Calculated properties

* C2H2 adsorption complex on clean Ir(111), adsorbed without dissociation, 0.98/nm²: RPBE shortest bond from adsorbate C to surface Ir 2.04 angstrom